Crystal & Space group & System & Method & Remark & Result \\
\hline
Fe4PtPd & F-43m & +1% uniaxial strain along [001] & DFT (PBEsol) & - & density of states within about 0.2 eV of the Fermi level 0.736 states/eV per atom; spin polarisation near the Fermi level -5.82 %; largest spin moment on one atom 2.270 μB; magnetocrystalline anisotropy (positive for an easy axis) 0.050 meV/atom; magnetocrystalline anisotropy per volume (positive for an easy axis) 0.656 MJ/m³; orbital moment of the most magnetic element 0.036 μB \\
lead sulphide (PbS) & Pm-3m & at 1.5 GPa & HSE06 hybrid DFT & doubtful & density of states within about 0.2 eV of the Fermi level 0.133 states/eV per atom \\
Au8In intermetallic & I4/mmm & uniaxial strain ∥ [110]: -2.25% & LDA (VWN) & - & density of states within about 0.2 eV of the Fermi level 0.325 states/eV per atom \\
IrCuAl2 intermetallic & Cmme & - & MN15-L & - & density of states within about 0.2 eV of the Fermi level 0.075 states/eV per atom \\
MnPdN2 & I-42d & -2.4% uniaxial strain along [100] & r2SCAN meta-GGA & - & density of states within about 0.2 eV of the Fermi level 0.730 states/eV per atom; energy relative to the unstrained cell 0.605 meV/atom; uniaxial stress, positive in tension -1.695 GPa \\
CePdIn2 intermetallic & Cmcm & - & DFT (PBEsol) & doubtful: the average over energy may be far from the value at the Fermi level itself, and can even change the other way & density of states within about 0.2 eV of the Fermi level 2.944 states/eV per atom \\
samarium palladium boride (SmPd3B) & Pm-3m & - & r2SCAN meta-GGA & - & density of states within about 0.2 eV of the Fermi level 1.977 states/eV per atom; spin polarisation near the Fermi level 63.60 %; elastic constant C11 187.1 GPa; elastic constant C12 117.3 GPa; elastic constant C44 -13.09 GPa; largest spin moment on one atom 5.281 μB \\
BaCoZnAl intermetallic & R3m & biaxially strained by +4.5% in the (11-20) plane & OFR2 & - & density of states within about 0.2 eV of the Fermi level 0.829 states/eV per atom; mean Fermi velocity 3.064 10⁵ m/s \\
FeCoSi & P3m1 & - & r2SCAN meta-GGA & - & density of states within about 0.2 eV of the Fermi level 0.232 states/eV per atom; spin polarisation near the Fermi level 95.41 %; largest spin moment on one atom 2.865 μB \\
As2S2Te & I4/mmm & in the Sb2S2Te lattice & DFT (PBEsol) & - & density of states within about 0.2 eV of the Fermi level 0.415 states/eV per atom \\
molybdenum manganese iridium germanide (MoMnIrGe) & F-43m & uniaxial strain ∥ [001]: -1% & DFT-LDA & - & density of states within about 0.2 eV of the Fermi level 0.349 states/eV per atom; mean Fermi velocity 3.429 10⁵ m/s; spin polarisation near the Fermi level 30.59 %; largest spin moment on one atom 2.518 μB; magnetocrystalline anisotropy (positive for an easy axis) -0.035 meV/atom; magnetocrystalline anisotropy per volume (positive for an easy axis) -0.421 MJ/m³ \\
Hf4Ru3Co & Pmmm & +1% biaxial strain in the (001) plane & DFT-LDA & - & density of states within about 0.2 eV of the Fermi level 0.598 states/eV per atom; largest spin moment on one atom 0.000 μB \\